Calculated properties

| formula | symmetry | method | electron-phonon resistivity at 300 K [μΩ cm] |
|---|---|---|---|
| ζ-V<sub>4</sub>C<sub>3</sub> | - | PBEsol | 29.5 |
| RuCu4 | I4/mmm | r²SCAN | 13.7 |
| Ca<sub>2</sub>Rh<sub>3</sub>P | R-3m, No. 166 | r²SCAN | 35.8 |
| W4TiN5 | P-6m2 | PBEsol | 62.6 |
| Zr<sub>5</sub>TaSi<sub>4</sub> | P4/m, No. 83 | r²SCAN | 23.7 |
| Nb6MoSn | Pm-3 | PBEsol | 50.9 |
| Sc<sub>3</sub>AuGa<sub>2</sub>AlGe<sub>2</sub> | Amm2, No. 38 | r²SCAN | 90.4 |
| RuPdGaAl | F-43m, No. 216 | PBEsol | 10.0 |
| SrRu2As2 | I4/mmm | PBEsol | 37.6 |
| CaPtN | P4<sub>2</sub>/mmc, No. 131 | PBEsol | 5.2 |
| TaW<sub>3</sub>Mo<sub>3</sub>Al | R3, No. 146 | r²SCAN | 53.7 |
| Zn2Au2LaMg | P-3m1 | r²SCAN | 35.7 |